First-principles data

formula, space group, case, functional, remark, result
CoPt, "I4₁/amd, #141", "(001) surface, 9.4 Å thick", SevenNet-l3i5 (machine-learned potential), -, specific surface energy 2.3 J m-2
FeMoO₄Cl, "P4/nmm, #129", "two-dimensional structure, 1-layer", r2SCAN+rVV10, not the ground state, ionization potential 8.4 eV
RaIn₂P₂, "P6₃/mmc, #194", "Ga substitutional on In (Ga_In), on 1 of 12 sublattice sites", DFT-r2SCAN, doubtful, substitution energy E_sub 0.2 eV
FrRbCu₂Te₂, "Cm, #8", "Mn substitutional on Cu (Mn_Cu) (site 1 of 2), on 1 of 12 sublattice sites", DD-r2SCANH, -, calculated E_gap (HOMO-LUMO) 0.929 eV; total magnetization of the cell 4 μ_B; maximum local spin moment 4.136 μ_B
Cd₄Zn₂S₃Te₃, "P3m1, #156", "In substitutional on Cd (In_Cd) (site 2 of 4), on 1 of 12 sublattice sites", MS0, doubtful: it includes the strain energy of another functional's geometry, substitution energy E_sub 1.0 eV
CaLa₃Te₄, "Cmmm, #65", "neutral Te monovacancy (V_Te) (next to 1 Ca and 5 La), 32-atom supercell", DFT-r2SCAN, -, average outward displacement of the defect's nearest neighbors -0.026 angstrom; maximum change in position of a host atom 0.060 angstrom
Mo3Co, Pm-3n, -, GAM, -, net spin moment 0.5 μB per atom
Al₄GaP₂As₃, "Cm, #8", -, DFT-r2SCAN, -, E_f -0.6 eV atom⁻¹
Mg₂TaPd₉, "P4/mmm, #123", "In substitutional on Mg (In_Mg), on 1 of 8 sublattice sites", rev-vdW-DF2, -, D(E) averaged from about 0.4 eV below to about 0.4 eV above EF 0.672 states/eV per atom
VMo2TaS8, Pmm2, "W substituting for Mo (site 2 of 2), 1 in 4", DFT (LDA), -, D(E) averaged from about 0.4 eV below to about 0.4 eV above EF 0.526 states/eV per atom
Y₂Pd₂Pt₄Si, "C2/m, #12", -, AM05, -, D(E) averaged from about 0.4 eV below to about 0.4 eV above EF 0.309 states/eV per atom
Nb₂MnPd, "P4/mmm, #123", "(110) surface, 6.1 Å thick", DFT-PBEsol, -, WF 4.4 eV
PdAu5Cu4, Cmmm, -, SevenNet-0 (machine-learned potential), -, average volume per atom 15 A^3/atom
CoNiCu₃Al₅, "P4mm, #99", -, PET-OMat-S (machine-learned potential), -, Voigt–Reuss–Hill shear modulus 51.71 GPa; Young's modulus (Voigt–Reuss–Hill average) 137.5 GPa; c11 162.7 GPa; c12 124.2 GPa; c13 119.8 GPa; c33 157.4 GPa
SrZn₂AlSi, "I4mm, #107", "neutral Al monovacancy (V_Al), 25-atom supercell", r2SCAN+SOC, -, D(E) averaged from about 0.4 eV below to about 0.4 eV above EF 0.309 states/eV per atom
HfVS₂Se₂, "C2/m, #12", "two-dimensional structure, layer count 2", HISS, -, WF 6.8 eV
MgLaSn, "P31m, #157", "neutral Sn interstitial (Snᵢ), 27-atom supercell", DFT-PBEsol, -, D(E) averaged from about 0.4 eV below to about 0.4 eV above EF 0.574 states/eV per atom
BaSiTe₃, "P1̄, #2", "(001) surface, 7.9 Å thick", PBEsol+D3(BJ), doubtful: it includes the strain energy of another functional's geometry, specific surface energy 0.4 J m-2
NiCuAl, "Cmcm, #63", "(010) surface, 11.7 Å thick", DFT-r2SCAN, -, specific surface energy 2.1 J m-2
Ag₇Cu₂, "P1̄, #2", "(100) surface, 9.3 Å thick", mTASK, -, D(E) averaged from about 0.2 eV below to about 0.2 eV above EF 0.232 states/eV per atom
Ag₂AuGaF₆, "C2/m, #12", "neutral F monovacancy (V_F) (2-fold site), 30-atom supercell", DFT-HSE06, -, calculated maximum gap around the Fermi energy 1.255 eV; calculated E_gap (HOMO-LUMO) 0.000 eV
Cd₅HgS₄Se₂, "P3m1, #156", "neutral Cd monovacancy (V_Cd) (site 4 of 5), 36-atom supercell", DFT (LDA), "doubtful: the moment doesn't fit the electron count, so bands are partly filled on this k-mesh", total magnetization of the cell 1.325 μ_B; maximum local spin moment 0.241 μ_B
Rb₂PbTe₂, "Ibam, #72", "Sn substitutional on Pb (Sn_Pb), on 1 of 6 sublattice sites", DFT-r2SCAN, -, calculated maximum gap around the Fermi energy 1.554 eV; calculated E_gap (HOMO-LUMO) 1.554 eV
HfZrMo, "I4mm, #107", "(100) surface, 6.7 Å thick", DFT-PBEsol, "doubtful: the cells may differ in a second way, such as a distortion that only some of them made, so their differences needn't come from the stated change", WF 3.6 eV
Sc₄IrNi₂Cu, "R3̄m, #166", -, DFT-HSE06, -, E_f -0.7 eV atom⁻¹
Hf₂Nb₃C₂N₃, "C2/m, #12", "(100) surface, 4.6 Å thick", PET-OMAD-S (machine-learned potential), -, specific surface energy 3.9 J m-2
TaNb₄VC₃, "P3m1, #156", "O substitutional on C (O_C) (next to 3 Nb and 3 V), on 1 of 12 sublattice sites", DFT-PBEsol, -, substitution energy E_sub -2.5 eV
FePt₂Ni, "P4/mmm, #123", -, DFT-HSE06, "doubtful: the run may have ended in a false, metastable or unconverged electronic or spin state", D(E) averaged from about 0.4 eV below to about 0.4 eV above EF 0.322 states/eV per atom; degree of spin polarisation around EF -46.29 %; maximum local spin moment 3.713 μ_B
CoNi₂Cu, "P4/mmm, #123", "neutral Co-on-Cu antisite defect (Co_Cu), 32-atom supercell", DFT-r2SCAN, -, average outward displacement of the defect's nearest neighbors -0.011 angstrom; maximum change in position of a host atom 0.026 angstrom
HCdOF, Pmn21, -, HSE12s, -, calculated min. direct gap 4.170 eV
BZrN₂Cl, "I4̄m2, #119", -, DFT-r2SCAN, -, E_f -1.4 eV atom⁻¹
Rb₂TeO₂F₄, -, "(110) slab, t_film ≈ 10 Å, surface ∥ parent {10-10}_hex, Cs replacing the outermost Rb", DFT-HSE06, -, calculated min. direct gap 5.046 eV